Simulation summary

Compound & Symmetry & Method & Remark & Highest zone-center phonon [cm⁻¹] \\
\hline
CaGeSe2O8 & R-3m & MACE-MPA-0 (machine-learned potential) & without LO-TO splitting & 840 \\